CH₂OH adsorbed on CH₂CHCH₂-precovered Mo(321) with 2.7 CH₂CHCH₂ per nm², 1.11 nm² surface supercell / r2SCAN+rVV10//rev-vdW-DF2 (remark: the same calculation in rev-vdW-DF2 missed its lab check on clean surfaces) / formation energy (against CH4(g), H2O(g) and H2(g)) 0.63 eV / change in adsorption energy from the clean surface (positive if weaker) 0.39 eV
single oxygen vacancy near the interface between (100)-oriented orthorhombic Hf₀.₅Zr₀.₅O₂ and the amorphous Al₂O₃ beneath it, 1.0 Å into the amorphous Al2O3 from interface 2, at a site bonded to 2 Al + 1 Zr, Fermi level at the VBM of orthorhombic Hf0.5Zr0.5O2, against O2 molecules / HISS (remark: one site in one model; a lower structure may be missing; not checked against measurements) / formation energy (charge +2) -1.70 eV
CH2OH adsorbed on Ir(211) precovered with 12.8 F per nm², 1.09 nm² cell / r2SCAN+rVV10//rev-vdW-DF2 (remark: the same calculation in rev-vdW-DF2 missed its lab check on clean surfaces) / formation energy (against CH4(g), H2O(g) and H2(g)) 0.30 eV
H_i near the a-La₂O₃/a-SiO₂ interface, a-La₂O₃, 5.5 Å from interface 1, neighbours 1 La + 1 O at q = +2, 4 La at q = -1, E_F = VBM of a-La₂O₃, μ from the H₂ molecule / HISS (remark: one site in one model; not checked against measurements) / formation energy (charge +2) -4.51 eV
Hf(MeCp)(CH3) adsorbed on Si-terminated HfSi(210) (axes b < c < a) / optB88-vdW//rev-vdW-DF2 (remark: the same calculation in rev-vdW-DF2 missed its lab check) / formation energy (against Hf(s), CH4(g) and H2(g)) 4.30 eV
C interstitial near the Al₂O₃/4H-SiC(0001) interface, 0.5 Å into the amorphous Al2O3 from interface 2, the C face, (000-1), of 4H-SiC against Al2O3, bonded to 1 C + 3 Si at charge +2, bonded to 2 Al + 1 C + 1 Si at charge -4, Fermi level at the VBM of 4H-SiC, against graphite / HISS (remark: one site in one model; includes a wider rearrangement of the stack; involves a charge that breaks a bond of the interface's own; the defect moves or rebonds away from this site; not checked against measurements) / formation energy (charge -4) 12.20 eV
SiI adsorbed on the Si-terminated TaSi₂(10-12) surface precovered with 7.9 Si atoms/nm², 1.53 nm² surface supercell / r2SCAN+rVV10//rev-vdW-DF2 (remark: the same calculation in rev-vdW-DF2 missed its lab check on clean surfaces; the surface itself rearranges) / formation energy (against SiH4(g), HI(g) and H2(g)) -1.40 eV / change in adsorption energy from the clean surface (positive if weaker) 0.30 eV
cyclo-[CCHCHCHCHCH] on Si-terminated Mo₅Si₃(110) / rev-vdW-DF2 (remark: this method missed its lab check) / formation energy (against CH4(g) and H2(g)) 6.07 eV
interstitial C near the interface of SiO2 on the polar faces of 4H-SiC (model 3), 4.8 Å into the amorphous SiO2 from interface 1, the Si face, (0001), of 4H-SiC against SiO2, bonded to 1 O + 1 Si at charge +2, bonded to 1 O + 2 Si at charge -2, Fermi level at the VBM of 4H-SiC, against graphite / HSE06 (remark: one site in one model; a lower electronic state wasn't relaxed; includes a wider rearrangement of the stack; not converged with the cell's size; its depth differs with its charge; not checked against measurements) / formation energy (charge -2) 11.58 eV
O-site F dopant in a-InGaZnO₄, E_F at the CB minimum, chemical potentials set to half the F₂ and O₂ energies, oxygen site previously 1.86 Å from Ga, 1.97 Å from Zn and 2.21 Å from In / DD-PBE0 (remark: a learned potential made the glass; not checked against measurements; one site in one model; includes a lasting rearrangement of the glass) / formation energy (charge +1) -0.36 eV
O_i near the a-Al₂O₃/a-SiO₂ interface, 2.6 Å into the amorphous Al2O3 from interface 1, bonded to 1 Al + 1 Si at charge +1, bonded to 1 Al + 1 Si at charge -2, Fermi level at the VBM of amorphous Al2O3, against O2 molecules / HISS (remark: one site in one model; includes a wider rearrangement of the stack; the defect moves or rebonds away from this site; not converged with the cell's size; its depth differs with its charge; not checked against measurements) / formation energy (charge -1) 3.18 eV
interstitial O near the interface of amorphous Al2O3 on amorphous InGa3Zn2O8, 2.4 Å into the amorphous Al2O3 from interface 1, bonded to 3 Al + 1 O at charge 0, bonded to 4 Al at charge -2, Fermi level at the VBM of amorphous InGa3Zn2O8, against O2 molecules / HSE06 (remark: one site in one model; not checked against measurements) / formation energy (charge 0) 0.79 eV / formation energy (charge -1) 3.43 eV / formation energy (charge -2) 5.50 eV
CH₂C on Al/Rh-terminated RhAl(110) at an initial Al adatom coverage of 15.8 × 10¹⁴ cm⁻², 1.01 nm² surface supercell / rev-vdW-DF2 (remark: this method missed its lab check on clean surfaces; the surface itself rearranges) / formation energy (against CH4(g) and H2(g)) 2.16 eV / change in adsorption energy from the clean surface (positive if weaker) -0.48 eV
chlorine incorporated in place of oxygen in an amorphous Ga-Zn-O network (Ga-to-Zn ratio of 1 to 1), site-averaged, Fermi level at the conduction band minimum (n-type limit), ½Cl₂ and ½O₂ references / DD-PBE0 (remark: a learned potential made the glass; not checked against measurements; some of its traps are shallow in r2SCAN, and may ionise in a larger cell) / formation energy (charge -1) 2.07 eV
H_i near the SiO₂/Al₀.₂₅Ga₀.₇₅N interface, both polar faces of Al₀.₂₅Ga₀.₇₅N, 3.6 Å into the amorphous SiO2 from interface 1, the metal face, (0001), of Al0.25Ga0.75N against SiO2, bonded to 1 O at charge +1, bonded to 1 Si at charge -1, Fermi level at the VBM of Al0.25Ga0.75N, against H2 molecules / HSE06 (remark: one site in one model; the defect moves or rebonds away from this site; not converged with the cell's size; not checked against measurements) / formation energy (charge 0) 2.22 eV / formation energy (charge -1) 3.64 eV
CH3CH2CH2CH2 adsorbed on Al/Cu-terminated η2-CuAl(001) (axes b < c < a) / rev-vdW-DF2 (remark: this method missed its lab check) / formation energy (against CH4(g) and H2(g)) 1.74 eV